DFT results

- C6H8N8S8 (C2/m), at 3 GPa: DFT (r2SCAN) electronic density of states near the Fermi level (within about 0.4 eV) 0.117 states/eV per atom
- RhCo3Ni2Pt6 (I4/mmm): DFT (r2SCAN) electronic density of states near the Fermi level (within about 0.4 eV) 0.876 states/eV per atom, spin polarization near E_F -44.91 %, largest atomic spin magnetic moment 2.251 Bohr magnetons
- orthorhombic Ti2As (Pnma, No. 62): MS0 electronic density of states near the Fermi level (within about 0.4 eV) 0.749 states/eV per atom
- V5Rh6Ni (Immm), -2% uniaxial strain along [100]: r2SCAN+rVV10 electronic density of states near the Fermi level (within about 0.4 eV) 0.927 states/eV per atom
- tetragonal ordered Hf0.25Zr0.25Ti1.5Mn (I4/mmm, No. 139): r2SCAN+rVV10+SOC (remark: doubtful: the average over energy may be far from the value at the Fermi level itself, and can even change the other way) electronic density of states near the Fermi level (within about 0.4 eV) 1.106 states/eV per atom
- tetragonal ZnNiFe2C (P4/mmm, No. 123), spins parallel: rMS-RPBEl electronic density of states near the Fermi level (within about 0.4 eV) 0.666 states/eV per atom, spin polarization near E_F -31.01 %, largest atomic spin magnetic moment 2.227 Bohr magnetons
- AlGa3Sn4Se4 (Pm): rVV10 electronic density of states near the Fermi level (within about 0.4 eV) 0.269 states/eV per atom
- TaNi7 (C2/m), spins ferromagnetic: SCAN+rVV10 electronic density of states near the Fermi level (within about 0.4 eV) 0.998 states/eV per atom, spin polarization near E_F -40.98 %, largest atomic spin magnetic moment 0.753 Bohr magnetons
- hexagonal Mn2Ba3O3S4 (P6_3, No. 173): DFT (r2SCAN) electronic density of states near the Fermi level (within about 0.4 eV) 0.181 states/eV per atom, spin polarization near E_F 99.23 %, largest atomic spin magnetic moment 3.824 Bohr magnetons
- rhombohedral Pd4BaO8 (R-3m, No. 166), on the lattice of BaNi4O8: hybrid DFT (HSE06) (remark: doubtful: the cells may differ in a second way, such as a distortion that only some of them made, so their differences needn't come from the stated change) electronic density of states near the Fermi level (within about 0.4 eV) 0.400 states/eV per atom
- IrCoPbO6 (P-31m): AM05 electronic density of states near the Fermi level (within about 0.4 eV) 0.682 states/eV per atom, spin polarization near E_F -16.58 %, largest atomic spin magnetic moment 0.443 Bohr magnetons
- LiVTe2 (P-6m2): DFT-PBEsol electronic density of states near the Fermi level (within about 0.4 eV) 0.591 states/eV per atom, energy relative to the P63/mmc ordering 108.7 meV per atom
- monoclinic ordered TaMo0.5W0.5SiC3 (Cm, No. 8), +1.2% biaxial strain in the (001) plane: vdW-DF-cx electronic density of states near the Fermi level (within about 0.4 eV) 0.426 states/eV per atom
- tetragonal ordered Hf0.25Ti0.75V2N (I4mm, No. 107): BEEF-vdW electronic density of states near the Fermi level (within about 0.4 eV) 0.858 states/eV per atom
- hexagonal Laves phase Os2Pu, +0.75% shear strain between [1-100] and [11-20]: DFT-PBEsol electronic density of states near the Fermi level (within about 0.4 eV) 2.175 states/eV per atom, spin polarization near E_F 57.25 %, largest atomic spin magnetic moment 4.517 Bohr magnetons, elastic strain energy 0.138 meV per atom, τ_shear 0.326 GPa
- orthorhombic Al6NbTi (Cmme, No. 67), at 8 GPa: optPBE-vdW electronic density of states near the Fermi level (within about 0.4 eV) 0.306 states/eV per atom
- tetragonal CuZn7O8 (P4/mmm, No. 123), +2% biaxial strain in the (110) plane: DFT (r2SCAN) electronic density of states near the Fermi level (within about 0.4 eV) 0.076 states/eV per atom, spin polarization near E_F -79.63 %, largest atomic spin magnetic moment 0.640 Bohr magnetons, elastic strain energy 7.379 meV per atom, mean biaxial stress (tension positive) 6.021 GPa
- hexagonal MoHf4N3 (P6_3/mmc, No. 194): DFT-PBEsol electronic density of states near the Fermi level (within about 0.4 eV) 0.586 states/eV per atom
- trigonal Pt3V2S4Se6 (P3m1, No. 156): rev-vdW-DF2 electronic density of states near the Fermi level (within about 0.4 eV) 0.488 states/eV per atom, spin polarization near E_F 64.71 %, largest atomic spin magnetic moment 1.328 Bohr magnetons
- orthorhombic Cu2La2O5 (Pbam, No. 55), -0.8% biaxial strain in the (100) plane: DFT-PBEsol electronic density of states near the Fermi level (within about 0.4 eV) 0.248 states/eV per atom, elastic strain energy 0.990 meV per atom, mean biaxial stress (tension positive) -1.565 GPa
- hexagonal AlGa2N2P (P6_3mc, No. 186), -4.5% uniaxial strain along [1-100], other dimensions held: r2SCAN+rVV10 electronic density of states near the Fermi level (within about 0.4 eV) 0.054 states/eV per atom, elastic strain energy 21.59 meV per atom, longitudinal stress in uniaxial tension (+) or compression (−) -11.18 GPa
- monoclinic ordered Hf0.5Zr0.5CoB3 (C2/m, No. 12), on the lattice of HfTiCo2B6: hybrid DFT (HSE06) electronic density of states near the Fermi level (within about 0.4 eV) 0.118 states/eV per atom
- Ti5CrMn6 (Immm), at 5 GPa: DFT-PBEsol electronic density of states near the Fermi level (within about 0.4 eV) 0.902 states/eV per atom
- monoclinic SnReTeS2Se (Cm, No. 8): OFR2 electronic density of states near the Fermi level (within about 0.4 eV) 0.407 states/eV per atom